With rev-vdW-DF2, we obtain for Al(CH₃)₂Br adsorbate on Al₃Ti(110), Al-terminated (remark: an adsorbate has partly split; some starts fell apart, so it may be short-lived) a nearest surface Ti distance from adsorbate Al of 2.92 Å, a nearest-neighbour distance from adsorbate Al to surface Al of 2.99 Å, a nearest surface Al distance from adsorbate Br of 2.68 Å, an Al-Br bond length of the adsorbed species of 2.86 Å and an Al-C bond length of the adsorbed species of 2.00 Å.